DFT results

At the DFT (r2SCAN) level, the Al2GeS (211) surface (space group I-42d, No. 122) shows a surface energy of 0.84 J/m2.

According to r²SCAN+rVV10, the Mg4Te3Se (120) surface (space group Pmn2_1, No. 31) has a surface energy of 0.47 J/m2.

According to r²SCAN+rVV10, the (111) surface of TaRu2 (space group Pnma) has a surface energy of 3.35 J/m2.

At the DFT (r2SCAN) level, the (130) surface of Ca2Pd2Bi (space group Fdd2) shows a surface energy of 0.69 J/m2.

According to r²SCAN+rVV10, the wurtzite-stannite Li2CdGeS4 (010) surface has a surface energy of 0.36 J/m2.

At the DFT (r2SCAN) level, the LaCu3Al2 (110) surface (space group Cmmm, No. 65) shows a surface energy of 1.31 J/m2.

At the DFT (r2SCAN) level, the Mg3ZnGa3 (001) surface (space group C2/m, No. 12) shows a surface energy of 0.82 J/m2.

At the DFT (r2SCAN) level, the Cr2SiB2 (041) surface (space group Cmmm, No. 65) (spin-restricted) shows a surface energy of 2.36 J/m2.

According to DFT (r2SCAN), the Sr2Au3In4 (10-10) surface (space group P-62m, No. 189) has a surface energy of 0.78 J/m2.

At the DFT (r2SCAN) level, the TbMoO4F (10-2) surface (space group P2_1/c, No. 14) shows a surface energy of 0.46 J/m2.

According to r²SCAN+rVV10, the Pa3Au4Zn2 (100) surface (space group C2/m, No. 12) has a surface energy of 1.74 J/m2.

According to DFT (r2SCAN), the YAu (110) surface (space group Cmcm, No. 63) has a surface energy of 1.17 J/m2.